Computed values

(110)-oriented germanium in which every top surface atom carries one H atom, etch step (*Ge)(*GeH)2Ge(OH) + H2O(g) + H2O(g) → (*Ge)(*GeH)Ge(OH)2 + *GeH2 + H2O(g) (H2O breaking the Ge-Ge chain bond, with a second H2O as the proton's relay), supercell cross-section 1.36 nm²
functional: HSE06-D3(BJ)//r²SCAN+rVV10
remark: its k-points omit Γ, so the gap may be too wide
lowest unoccupied level of the slab (after the step, with any gaseous product gone, relative to vacuum): -2.82 eV

copper (Cu) (Fm-3m), atomic boron adsorbed on the (100) surface, B adsorbed at the step of unreconstructed (9 -1 1) (step line along [011], 11.4 Å terraces), one per 7.6 Å of step, bonded to 2 Cu of the step foot, 2 Cu of the terrace and 1 Cu of the step edge
functional: GGA-PBEsol
remark: not checked against measurements
energy relative to its best terrace site: -0.04 eV

NH<sub>2</sub>/NH-terminated β-Si<sub>3</sub>N<sub>4</sub>(0001) (6.0 NH<sub>2</sub> nm⁻², 6.0 NH nm⁻²), band of the bend of NH bonded to two Si (mixed with the antisymmetric Si-N stretch of NH bonded to two Si; the higher in wavenumber of 2 such; 2 modes per cell) at the reacting site after the step N-H* + HfCl4 → N-HfCl3* + HCl, supercell cross-section 1.5 nm²
functional: GGA-PBEsol
remark: such values missed their lab check in r2SCAN+rVV10; the product may have lower forms
harmonic wavenumber (intensity-weighted mean): 1113 cm-1

low-cristobalite SiO<sub>2</sub>(101) carrying 4.9 single (Q³) SiOH groups per 100 Å², reaction O-AlMeCl* + N2H4 → O-AlCl(NHNH2)* + CH4 (co-reactant's ligand exchange; following O-H* + AlMe2Cl → O-AlMeCl* + CH4; the grafted Al is bonded to one O and one OH of the surface), slab area 1.63 nm² per cell
functional: rev-vdW-DF2//r²SCAN+rVV10
remark: not checked against measurements; includes a rearrangement of the surface
adsorption energy before reaction (negative if bound): -1.21 eV

aqueous Si-O scission with HF<sub>2</sub>⁻ as the etching species (Si(OSiH<sub>3</sub>)F<sub>2</sub>-OSiH<sub>3</sub> cluster for SiO<sub>2</sub>), 4 extra explicit H2O, [etchant] = 1 M, associative pathway
functional: ωB97M-V/SMD//B3LYP-D4
remark: this method missed its lab check
electronic energy of the reactant complex relative to the separated reactants: -41.0 kJ/mol
electronic energy of the first transition state relative to the separated reactants (Si-F forms): -44.5 kJ/mol
electronic energy of the first intermediate relative to the separated reactants (adduct): -72.0 kJ/mol
electronic energy of the second transition state relative to the separated reactants (Si-F forms and H transfer): -47.4 kJ/mol
electronic energy of the second intermediate relative to the separated reactants (adduct): -86.6 kJ/mol
electronic energy of the third transition state relative to the separated reactants (H transfer): -86.1 kJ/mol

intermediate in the insertion reaction TiCl<sub>4</sub> + GeH<sub>2</sub> → Ti(GeH<sub>2</sub>Cl)Cl<sub>3</sub> in the gas phase, 2S+1 = 1, bonds present: old and new, off-path structure
functional: ωB97X-D3(BJ)
Ti-Cl distance (bond that the reaction breaks): 2.48 Å
Ti-Cl Mayer bond order (bond that the reaction breaks): 0.57
Ti-Ge distance (bond that the reaction forms): 2.72 Å
Ti-Ge Mayer bond order (bond that the reaction forms): 0.54
Ge-Cl distance (bond that the reaction forms): 2.32 Å
Ge-Cl Mayer bond order (bond that the reaction forms): 0.66

amorphous Ga-Zn oxide (Ga:Zn = 2:1), O atom (bonded to 3 Ga; 3.21 Å from the defect) at interstitial H (charge +1; as a hydroxyl; nearest metals Zn at 2.4 Å, Ga at 2.5 Å, Ga at 2.8 Å, Ga at 2.8 Å and Ga at 2.9 Å)
functional: r²SCAN
remark: not checked against measurements; a learned potential made the glass; includes a lasting rearrangement of the glass; without the cell's charged background, about 0.2 eV higher per unit of positive charge; with the core hole its sign may differ
initial-state O 1s binding-energy shift (relative to its element's mean in the defect-free film): 0.59 eV
initial-state O 1s binding-energy shift (relative to the same atom without the defect): 0.17 eV

the gas-phase ligand exchange HfH(CH3O)3 + SiH4 → HfH2(CH3O)2 + SiH3OCH3
functional: ωB97X-D3(BJ)
activation entropy at 298 K and 1 bar (from separated reactants, singlet path): -149.2 J/(mol K)
zero-point contribution to the activation enthalpy (from separated reactants, singlet path): 10.3 kJ/mol

InAl<sub>7</sub>N<sub>8</sub> (Cm), gold-on-indium substitution (Au<sub>In</sub>), alloy with ordered site occupancies
functional: DD-RSH-CAM
lowest stable charge: -2 e

Al<sub>3</sub>Lu (Pm-3m), lutetium monovacancy paired with nitrogen in an interstitial position (V<sub>Lu</sub>–N<sub>i</sub>)
functional: PBEsol + defect scattering theory
remark: not checked against measurements
residual resistivity in the dilute limit: 22.7 μΩ cm per at.%

C on Ga's site with added H near the interface of Si3N4 on the polar faces of GaN, Ga-face GaN(0001)/Si<sub>3</sub>N<sub>4</sub>, interface no. 1, 0.5 Å on the GaN side
functional: r²SCAN
remark: one site in one model; includes a wider rearrangement of the stack; not checked against measurements
binding energy (positive if bound) relative to a free H atom (charge +1 before and after): 2.74 eV
binding energy (positive if bound) relative to a free H atom (charge 0 before and after): 3.77 eV
binding energy (positive if bound) relative to a free H atom (charge -1 before and after): 3.02 eV
binding energy (positive if bound) relative to a free H atom (charge -2 before and after): 3.45 eV
binding energy (positive if bound) relative to a free H atom (Fermi level at the CBM of GaN): 3.45 eV

FeAl (Pm-3m), cleavage on the (111) plane, cut between atomic planes 0.82 Å apart, with Fe outermost on one side and Al on the other
functional: r²SCAN
remark: a lower, probably false magnetic state was set aside
rigid separation energy (at a rigid opening of 0.15 Å): 0.167 J/m²
rigid separation energy (at a rigid opening of 0.3 Å): 0.567 J/m²
rigid separation energy (at a rigid opening of 0.45 Å): 1.094 J/m²
rigid separation energy (at a rigid opening of 0.6 Å): 1.677 J/m²
rigid separation energy (at a rigid opening of 0.65 Å): 1.875 J/m²
rigid separation energy (at a rigid opening of 0.8 Å): 2.468 J/m²

Si-H bond cleavage in SiH(GeH<sub>3</sub>)<sub>2</sub>-H (SiGe cluster model) by aqueous NH<sub>2</sub>O⁻, 3 extra explicit H2O, [etchant] = 1 M, associative pathway
functional: PBE0-D3(BJ)/SMD//B3LYP-D4
remark: this method missed its lab check; no saddle was found, so a constrained structure stands in for it
Gibbs energy of the first transition state relative to the separated reactants (Si-O forms, 25 °C): 29.9 kJ/mol

a-InZnO (In:Zn = 2:1), Zn atom (bonded to 3 O; 3.98 Å from the defect) at interstitial H (charge -1; as H on metal; nearest metals In at 1.7 Å, Zn at 1.8 Å, In at 2.1 Å, In at 3.3 Å and In at 3.4 Å)
functional: r²SCAN
remark: not checked against measurements; a learned potential made the glass; usually not the lowest form at this charge; without the cell's charged background, about 0.2 eV higher per unit of positive charge; with the core hole its sign may differ
initial-state Zn 1s binding-energy shift (relative to its element's mean in the defect-free film): 0.71 eV
initial-state Zn 1s binding-energy shift (relative to the same atom without the defect): 0.09 eV

a-InGaO (In:Ga = 1:5), Ga atom (bonded to 5 O; 3.82 Å from the defect) at interstitial H (charge -1; as H on metal; nearest metals Ga at 1.5 Å, Ga at 2.3 Å, Ga at 2.9 Å, Ga at 3.3 Å and In at 3.4 Å)
functional: r²SCAN
remark: such values missed their lab check; a learned potential made the glass; usually not the lowest form at this charge
quadrupole coupling C_Q of ⁷¹Ga: -15.9 MHz
field-gradient asymmetry η: 0.26

pristine W(110), band of the skeletal bend at CH bonded to two C and two W (mixed with the W-C stretch of CH bonded to two C and W; one mode per cell) at the reacting site after the step RuCp2 → Ru(C5H5)* + C5H5*, supercell cross-section 1.1 nm²
functional: GGA-PBEsol
remark: such values missed their lab check in r2SCAN+rVV10; the product may have lower forms
harmonic wavenumber: 609 cm-1